the gas-phase ion-pair formation e⁻ + CuMe → Cu⁺ + CH3⁻ + e⁻ by ωB97M-V//ωB97X-D3(BJ) (remark: not checked against measurements) => 0 K thermochemical limit for the reaction 10.09 eV
periodic stack of TiO2 and SnO2 (100) layers sharing one rutile lattice, 2 and 2 cation planes in turn, stress-free, space group Pc by DD-PBE0 on r²SCAN+rVV10 geometries (remark: not checked against measurements) => computed E_g 3.78 eV
MoCl4/SiH3Cl thermal ALD of Mo3Si (MoCl4 dosed first) on Si-terminated Mo3Si(110), doses: 10 Pa for 2 s then 100 Pa for 10 s, with 5 s purges by a mean-field microkinetic model on r²SCAN+rVV10//rev-vdW-DF2 (worse than guessing on published processes) (remark: this model missed its lab check; some by-products' volatility is assumed; self-limited growth, off the film's composition) => net number of Mo atoms deposited per unit area per cycle at 100 °C 0.21 atoms/nm², net number of Si atoms deposited per unit area per cycle at 100 °C 0.43 atoms/nm², net number of Mo atoms deposited per unit area per cycle at 200 °C 10 atoms/nm², net number of Si atoms deposited per unit area per cycle at 200 °C 21 atoms/nm²
gas-phase electron-impact dissociative ionization e + As2H4 → AsH2⁺ + AsH2 + 2e, parent molecule: diarsane by r²SCAN-D4//ωB97X-D3(BJ) => 0 K thermochemical limit for the reaction 11.66 eV
gaseous CuH2, name: copper dihydride by ωB97M-V//ωB97X-D3(BJ) (remark: spin-contaminated) => E(cation//rearranged cation) − E(cation//neutral) -3.32 eV
amorphous HfO2 with 6.7×10¹⁴ OH/cm², reaction Hf(NEtMe)4 → HfC12H32N4(H)* (in which the surface's O-H bond parts, with what it took from the surface in brackets; Hf(NEtMe)4 = tetrakis(ethylmethylamido)hafnium) at a full inhibitor layer of bis(dimethylamino)dimethylsilane (bound by SiMe2(NMe2)2 + H* → SiC4H12N* + C2H7N; 1.7 per nm²), 1.19 nm² cell by rev-vdW-DF2//r²SCAN+rVV10 (remark: not checked against measurements; a product has no bond to the surface, and might desorb; one patch of a glass that a learned potential made) => energy of the adsorbed products relative to the separated reactants -0.47 eV
dissociation of adsorbed CH3NH2 into adsorbed CH3 and NH2 on the Si-terminated (112) surface of tetragonal MoSi2 by RPBE//rev-vdW-DF2 (remark: not checked against measurements) => ΔE_r (each adsorbed species calculated separately) -1.25 eV
tetragonal Os2Al3 (I4/mmm, #139), 0.2 at.% excess Os by PBEsol + dilute-defect thermodynamics (remark: the same calculation in r2SCAN missed its lab check on diffusion in compounds; uses lower magnetic states in which it wasn't relaxed) => c-axis effective activation energy for diffusion mediated by Al vacancies at 300 °C, E_f + E_m 3.96 eV
the product complex of the gas-phase ligand exchange TiF4 + Al(N(CH3)2)3 → Ti(N(CH3)2)F3 + Al(N(CH3)2)2F, singlet by r²SCAN-D4//ωB97X-D3(BJ) (remark: not checked against measurements) => H − H(separated reactants) at 298 K -212.1 kJ/mol
Mn + Tl system (two neutral atoms in free space), lowest electronic state found, classical scattering by the repulsive part of the potential, by centre-of-mass energy by scalar-relativistic PBE0 (remark: not checked against measurements) => diffusion cross section at 100 eV 4.82 Å², diffusion cross section at 300 eV 2.96 Å², diffusion cross section at 1000 eV 1.63 Å², diffusion cross section at 3000 eV 0.897 Å²
Ru_Nb defect 4.6 Å below the Nb(110) surface by r²SCAN+rVV10 on rescaled rev-vdW-DF2 geometries (remark: the same calculation in rev-vdW-DF2 missed its lab check on pure metals) => substitution energy E_sub (Ru on the Nb site, elemental solid reference states) -1.21 eV
amorphous ternary oxide containing indium and zinc in a mole ratio of 1 to 1, In atom (bonded to 4 O; to 6 O without the defect; 2.73 Å from the defect) at interstitial H (charge +1; as a hydroxyl; nearest metals In at 2.6 Å, In at 2.6 Å, In at 2.7 Å, In at 2.8 Å and In at 2.8 Å) by r2SCAN (remark: such values missed their lab check, which had only other elements; a learned potential made the glass; includes a lasting rearrangement of the glass) => ¹¹⁵In NMR quadrupolar coupling parameter C_Q 184 MHz, asymmetry parameter of the nuclear quadrupole interaction 0.41